DFT results

| compound | system | theory | remark | atoms-in-molecules (AIM) Bader charge of In [e] | combined Bader charge of the ligands [e] | outward displacement of the In atom [angstrom] | bond length from the In atom to its nearest bonded surface atom [angstrom] | number of unbroken bonds between the In atom and the surface |
|---|---|---|---|---|---|---|---|---|
| bare bixbyite In2O3(111) | top In atom (originally bonded to 5 O) carrying 3 Cl and 1 PEt3 (the surface has 3 H on its O atoms), 1.78 nm² cell | r2SCAN+rVV10 | a state may be metastable | 1.54 | -1.52 | 2.38 | 2.10 | 1 |